Calculated properties

When a (100)-oriented CaMg5Ag2 surface (space group No. 71) (film thickness 9.0 Å) is calculated with AM05, the work function is 2.61 eV.
When a (11-20)-oriented IrCo2 surface (space group No. 187) (film thickness 3.9 Å) is calculated with hybrid DFT (HSE06) (remark: not the ground state; doubtful: the run may have ended in a false, metastable or unconverged electronic or spin state), the net magnetic moment is 1.49 μB/atom.
We ran DFT (PBEsol) on CdZn5Se4Te2 (space group No. 157) and found that its computed band gap is 0.88 eV.
We ran hybrid DFT (HSE06) on Zr6AlTe2 (space group No. 157) and found that its density of states within about 0.4 eV of the Fermi level is 0.602 states/eV per atom.
We ran hybrid DFT (HSE06) on a (100)-oriented Hf5CN4 surface (space group No. 12) (film thickness 13.9 Å) and found that its computed band gap is 0.00 eV.
When CaPb2O2Cl2 (space group No. 12) is calculated with rVV10 (remark: doubtful), the hole mass (harmonic mean over directions) is 3.757 m_e.
We ran optB88-vdW on a (100)-oriented MoCo3 surface (space group No. 59) (film thickness 8.0 Å) and found that its net magnetic moment is 0.45 μB/atom.
We ran DFT (LDA) on SrCuGe (space group No. 187) (remark: doubtful) and found that its density of states within about 0.4 eV of the Fermi level is 0.574 states/eV per atom.
When a (11-20)-oriented In2Al3P4Sb surface (space group No. 160) (film thickness 8.2 Å) is calculated with DFT (LDA) (remark: doubtful: it includes the strain energy of another functional's geometry), the surface energy is 0.82 J/m2.
We ran DFT (LDA) on a tantalum dopant on a uranium site (Ta_U) in UMoB4 (space group No. 65) (sublattice concentration 1/4) (remark: doubtful) and found that its net spin moment of the cell is 0.000 μB.
When Ba5Zn6 (space group No. 187) is calculated with HSEsol+SOC, the computed band gap is 0.00 eV.
We ran hybrid DFT (HSE06) on a (101)-oriented Au2In surface (space group No. 140) (film thickness 13.6 Å) (remark: doubtful) and found that its density of states within about 0.2 eV of the Fermi level is 0.270 states/eV per atom.
We ran DFT (LDA) on a thin film exposing the (10-10) face of VIrGa (thickness t ≈ 12 Å (ordered-cell indices)) and found that its density of states within about 0.2 eV of the Fermi level is 0.862 states/eV per atom.
We ran DFT (PBEsol) on In5P2As3 (space group I-4m2) and found that its formation energy is -0.19 eV/atom.
When a phosphorus dopant on an oxygen site (P_O) (site 1 of 4) in potassium pentavanadate (space group No. 157) (sublattice concentration 1/28) is calculated with DFT (r2SCAN), the net spin moment of the cell is 1 μB and the largest spin moment on one atom is 0.491 μB.
When neutral scandium on the yttrium site (Sc_Y) (site 2 of 2) in Y2Sc4O9 (space group No. 8) (cell size N_atoms = 30) is calculated with hybrid DFT (HSE06), the mean outward shift of the defect site's first shell of neighbours is -0.058 Å and the largest shift of a host atom is 0.238 Å.
We ran rev-vdW-DF2 on TiAlTa2C4 (space group No. 10) and found that its density of states within about 0.4 eV of the Fermi level is 0.226 states/eV per atom.
When CoAsO4 (space group No. 30) is calculated with GW (G0W0@r2SCAN), the computed widest gap near the Fermi level is 2.431 eV and the computed gap between filled and empty levels is 2.431 eV.
When CoNi2InSb (space group No. 187) is calculated with SevenNet-0 (machine-learned potential) (remark: without LO-TO splitting), the highest zone-center phonon frequency is 221 cm-1.
When the (010) surface of AgSbS2 (space group P2/c) (11.4 Å film) is calculated with DFT (PBEsol), the electron affinity is 3.91 eV.
When a hafnium dopant on a titanium site (Hf_Ti) in Pb2TiNbO6 (space group No. 123) (sublattice concentration 1/4) is calculated with r2SCAN+SOC (remark: doubtful: it includes the strain energy of another functional's geometry), the substitution energy is -0.63 eV.
When a neutral nitrogen vacancy (Vac_N) (next to 3 Hf and 3 Nb) in HfNb2VN4 (space group No. 156) (cell size N_atoms = 32) is calculated with PBEsol+DMFT, the largest lasting moment of a d shell in the paramagnet is 0.209 μB and the largest instantaneous moment of a d shell is 1.737 μB.
When YIrBi (space group No. 189) is calculated with PET-OMat-S (machine-learned potential), the bulk modulus is 107 GPa.
When ZrTiWTe6 (space group P312) is calculated with DFT (LDA) (remark: doubtful: the cell and its end members may not have kept one structure), the energy of mixing from ZrTi2Te6 and ZrW2Te6 in the P-31m structure is 2.402 meV/atom.
When a neutral interstitial neon atom (Ne_i) in Hf4NbC4 (space group No. 87) (36 atoms per supercell, pure elements as reference) is calculated with r2SCAN+D3(BJ)-ATM (remark: doubtful: it includes the strain energy of another functional's geometry), the formation energy is 3.85 eV.
We ran PET-OMat-S (machine-learned potential) on Cr3Co (space group Cmcm) and found that its bulk modulus is 155 GPa.
We ran DFT (r2SCAN) on MgYPd5As2 (space group No. 123) and found that its elastic constant C33 is 172.8 GPa, its elastic constant C44 is 31.16 GPa, its Poisson's ratio (Hill average) is 0.383, its longitudinal speed of sound in a polycrystal is 4.480 km/s, its transverse speed of sound in a polycrystal is 1.948 km/s and its elastic Debye temperature is 255.0 K.
We ran DFT (r2SCAN) on IrNiCuGa3 (space group No. 99) and found that its lattice constant a is 3.004 Å, its lattice constant c is 8.657 Å, its density is 11.13 g/cm³, its mean distance to the nearest neighbour is 2.548 Å and its mean distance from Ga to its 8 nearest neighbours is 2.569 Å.
We ran DFT (r2SCAN) on a thin film exposing the (010) face of Hf2TiIrO8 (~10 Å slab cut parallel to {110} of the tetragonal parent structure, with S occupying the outermost O sites) and found that its net magnetic moment is 0.08 μB/atom.
We ran DFT (r2SCAN) on a neutral tellurium vacancy (V_Te) (next to 6 Ge) in Sn2Ge2STe3 (space group No. 160) (cell size N_atoms = 32) and found that its mean outward shift of the defect site's first shell of neighbours is -0.220 Å and its largest shift of a host atom is 0.795 Å.
When Sc5ZrRh6 (space group C2/m) is calculated with hybrid DFT (HSE06), the density of states within about 0.4 eV of the Fermi level is 0.382 states/eV per atom.
We ran SOGGA on a sheet of ZrTi2Sn2S10 (space group C2/m) (1 layer) (remark: doubtful: it includes the strain energy of another functional's geometry) and found that its formation energy is -0.94 eV/atom.